compound	space group	case	method	remark	result
diffusion of the interstitial H along the coincidence interface of Si-terminated CoSi2(111) with β-Si3N4(0001)	-	near-coincidence 4:1 cell, rotated through 0°, Si3N4 layer under -1.2% and -1.2% in-plane strain	r²SCAN	this method missed its lab check; an idealized interface; depends on the coverage, as the cell is narrow	segregation energy relative to the same defect in bulk CoSi2 (negative = favourable) -1.55 eV
vacancy-compensated antipolar Pbca-Hf0.5Zr0.5O2 (6.25 cation% La, 3.12 cation% Ce, 1.56% of O sites vacant)	-	σ = 0, single SQS configuration, Zr15Hf14La2CeO63	r²SCAN+rVV10	not checked against measurements	min(apc, bpc, cpc) 5.056 Å; intermediate axis length of the pseudocubic unit cell 5.135 Å; max(apc, bpc, cpc) 5.275 Å
Ti2AlC	No. 194	niobium hopping between interstitial positions	r²SCAN	-	local magnetic moment on Nb in the most stable configuration 0 μB; relaxation volume in the lowest-energy state 13.4 Å³; shortest Nb-C distance in the lowest-energy state 2.16 Å
gaseous RuCl(NH2)	-	name: amidochlororuthenium	G0W0@ωB97X-D3(BJ)//ωB97X-D3(BJ)	not checked against measurements	binding energy of occupied level 19, counted from the highest, with levels of like energy grouped 25.9 eV; binding energy of occupied level 20, counted from the highest, with levels of like energy grouped 26.6 eV
reaction cyclo[CH(SiI3)CHCHCHCH]* → cyclo[CH(SiI2)CHCHCHCH]* + I* on Si-terminated Mo5Si3(110)	-	-	optB88-vdW//rev-vdW-DF2	the same calculation in rev-vdW-DF2 missed its lab check; an earlier saddle may be higher	activation energy from the adsorbed reactant 0.36 eV; transition-state energy relative to the gas-phase reactant -1.53 eV
a-In-Ga-O (cation ratio In:Ga = 3:1)	-	In atom (bonded to 4 O; 3.67 Å from the defect) at an O vacancy (charge 0; the missing O was bonded to 3 In and 1 Ga; nearest metals In at 1.7 Å, In at 2.0 Å, Ga at 2.4 Å, In at 2.7 Å and In at 3.6 Å)	r²SCAN	not checked against measurements; a learned potential made the glass; with the core hole its sign may differ	initial-state contribution to the In 1s binding energy shift from the average over In atoms in the defect-free film 0.25 eV; initial-state In 1s core-level binding energy shift relative to the same atom in the defect-free structure 0.00 eV
reaction Hf(cyclo[C(CH2)CHCHCHCH])(CH3O)(MeCp)(CH3)* → Hf(CH3O)(MeCp)(CH3)* + cyclo[C(CH2)CHCHCHCH]* on Hf/N-terminated HfN(100)	-	-	r²SCAN+rVV10//rev-vdW-DF2	the same calculation in rev-vdW-DF2 missed its lab check; an adsorbate's ring lies on the surface, and has nearly left its metal; the saddle has no imaginary mode on a rigid slab	activation energy from the adsorbed reactant 0.46 eV
diamond (carbon)	-	complex of a substitutional tin atom and a substitutional magnesium atom, charge -1, spin 1/2, about C1 symmetry, nucleus: C with 4 C at 1.45 to 1.65 Å and 1 Mg at 1.84 Å, 3.07 Å from the atom with the most spin	r²SCAN on HSE06 geometries	in a test radical the isotropic part was over 25% off the all-electron value	isotropic ¹³C hyperfine coupling constant -15.9 MHz; axial component b of the carbon-13 hyperfine tensor (A∥ = a + 2b) 1.61 MHz
atomic O adsorbed on Ir(111) precovered with 1.2 (Cp) per nm²	-	1.61 nm² cell	rev-vdW-DF2	this method missed its lab check on clean surfaces; the clean surface's cell may differ in width	adsorption energy relative to that on the clean surface (positive = destabilized) 0.03 eV
rutile tin dioxide	-	complex of the tin vacancy and tantalum replacing tin, spin-1/2 center with charge -2 and roughly C1 symmetry	HSE	-	sum of O atomic spin populations 1.01 electrons; sum of Sn atomic spin populations -0.01 electrons; sum of Ta atomic spin populations 0.00 electrons
gaseous Fe2(iPr-amd)4	-	from the crystal with space group C2/c, 2 formula units per primitive cell	rev-vdW-DF2	-	dipole moment μ 0.21 D; ⟨Fe–N⟩ 2.080 Å
a bilayer of PtSSe (Se-Pt-S from the bottom) on HfS2 with its upper layer shifted 5/6 of the cell's long diagonal from AbC CbA stacking	-	sites lettered from the bottom, anions in capitals, strained to a common lattice, AbC AcB is at 1/3	r²SCAN+rVV10	not checked against measurements	total energy relative to the AbC AcB stacking 49.77 meV per unit cell; interlayer distance between facing atomic planes 3.469 Å; potential step (top vacuum minus bottom vacuum) -668.8 mV